Compound	Space group	Case	Theory	Result	experiment
C14 Mn₂Ti	-	u: 6.6, j: 0.9, double counting: fixed, bands: r2scan, kelvin: 600	r2SCAN+DMFT at 600 K with U = 6.6 eV, J = 0.9 eV and a fixed double counting, paramagnetic	paramagnet's gap by DMFT 0.0 eV; paramagnet's largest lasting local moment along one axis by DMFT 1.28 μB; largest instantaneous local moment along one axis by DMFT 2.52 μB	-
K₂TcB₂O₆	#166	-	r2SCAN meta-GGA	net magnetic moment 0.00 μB/atom	-
BaBiSbSe2	Cm	-	r2SCAN meta-GGA	formation energy -0.96 eV/atom	-
beta′-arsenic telluride	-	-	r2SCAN+D4	formation energy 0.01 eV/atom	As2Te3 (C2/m): formation enthalpy -0.0788 eV/atom
AlMn₂Ge₂	#12	-	r2SCAN meta-GGA	density 5.81 g/cm³; energy above competing phases 109 meV/atom; cohesive energy 3.64 eV/atom; states at Fermi level 0.35 per eV per atom	-
Na2CuCoSe2	Pmma	-	r2SCAN meta-GGA	volume 18.5 Å³/atom	-
MgBeO2	Cmc21	-	r2SCAN meta-GGA	net magnetic moment 0.00 μB/atom	-
(011̄8) Fe₄Mn₃CrTi₃Zr surface	#160	-	r2SCAN meta-GGA	surface energy 2.41 J/m2	-
(100) WTaO₄ surface	#109	-	r2SCAN meta-GGA	surface energy 1.51 J/m2	-
HgRb₂P	#194	-	r2SCAN+rVV10	volume 34.7 Å³/atom	-
Nb₃YO₆	#8	-	r2SCAN meta-GGA	density 5.85 g/cm³; energy above competing phases 212 meV/atom; cohesive energy 6.82 eV/atom	-
HfYbDy	#149	-	r2SCAN meta-GGA	density 9.55 g/cm³; states at Fermi level 1.07 per eV per atom	-